DFT results

## V<sub>6</sub>CrNi (Cmmm)
r²SCAN results
formation enthalpy: -0.04 eV per atom

## Ti<sub>4</sub>AuGeC<sub>2</sub> (P-6m2)
r²SCAN results
cell volume per atom: 13.6 Å3/atom

## SrTiIrO<sub>6</sub> (P312)
r²SCAN results
separation of the two highest valence bands in the VBM spin channel: 0.13 eV

## CoNiIr (C2/m)
r²SCAN results
total magnetic moment per atom: 1.18 Bohr magnetons per atom

## YbAuSi (Imm2)
r²SCAN results
plasma energy ħω_p: 3.21 eV
v<sub>F</sub>,rms: 3.86 ×10⁵ m/s
figure of merit ρ<sub>0λ</sub>: 19.4 ×10⁻¹⁶ Ω m²
minimum plasma frequency: 2.81 eV
maximum plasma frequency: 3.52 eV
figure of merit ρλ along the optimal transport axis: 15.9 ×10⁻¹⁶ Ω m²

## Y<sub>6</sub>Co<sub>2</sub>Au (Immm)
r²SCAN results
formation enthalpy: -0.25 eV per atom

## ZrAlSb2 (Amm2)
r²SCAN results
orbital-resolved DOS at E<sub>F</sub> for Zr 4d (eV⁻¹ per Zr atom): 0.36
orbital-resolved DOS at E<sub>F</sub> for Al 3p (eV⁻¹ per Al atom): 0.14
orbital-resolved DOS at E<sub>F</sub> for Sb 5s (eV⁻¹ per Sb atom): 0.013
orbital-resolved DOS at E<sub>F</sub> for Sb 5p (eV⁻¹ per Sb atom): 0.24

## Ba<sub>2</sub>Ir<sub>3</sub>As<sub>4</sub> (Fmmm)
r²SCAN results
reflectivity (450 nm): 45 %
reflectivity (550 nm): 44 %
reflectivity (633 nm): 42 %
reflectivity (650 nm): 41 %

## PbCdZnF6 (P-31c)
HSE results
calculated direct gap E<sub>g</sub>^dir: 5.66 eV
calculated E<sub>g</sub> (with SOC): 4.95 eV
calculated min. direct gap (incl. SOC): 5.44 eV

## CeIrSiH (P4/nmm)
r²SCAN results
total magnetic moment per atom: 0.00 Bohr magnetons per atom

## CaPt<sub>4</sub>Tl (F-43m)
r²SCAN results
calculated E<sub>g</sub> (with SOC): 0.00 eV

## Ta2Ru3In (P4/mmm)
r²SCAN results
relative change in magnetic moment per unit volumetric strain, (dM/M)/(dV/V): 3.61
bulk modulus −V(∂P/∂V): 224 GPa

## EuAg<sub>4</sub>In<sub>8</sub> (I4/mmm)
r²SCAN results
number of electrons in occupied 5d states per Eu atom: 1.8
DOS-weighted average of E − E<sub>F</sub> over occupied Eu 5d states: -2.74 eV
number of electrons in occupied 4f states per Eu atom: 6.9
DOS-weighted average of E − E<sub>F</sub> over occupied Eu 4f states: -0.56 eV
number of electrons in occupied 4d states per Ag atom: 9.8
DOS-weighted average of E − E<sub>F</sub> over occupied Ag 4d states: -5.47 eV

## C14H26Cl4Hg2N2O4P2S2 (P-1)
r²SCAN+rVV10 results
energy separation between the two highest valence bands: 0.89 eV

## K<sub>2</sub>CuP<sub>2</sub>O<sub>7</sub> (P-42<sub>1</sub>m)
r²SCAN results
shear modulus μ: 30.3 GPa
E: 76.4 GPa
ν: 0.26
volumetric mass density: 2.94 g/cm³
bulk modulus −V(∂P/∂V): 47.6 GPa
A<sub>U</sub>: 1.1

## LaCu<sub>4</sub>Ga<sub>6</sub> (P-6m2)
r²SCAN results
plasma energy ħω_p: 4.92 eV
v<sub>F</sub>,rms: 6.65 ×10⁵ m/s
figure of merit ρ<sub>0λ</sub>: 15.0 ×10⁻¹⁶ Ω m²
minimum plasma frequency: 4.59 eV
maximum plasma frequency: 5.52 eV
figure of merit ρλ along the optimal transport axis: 12.5 ×10⁻¹⁶ Ω m²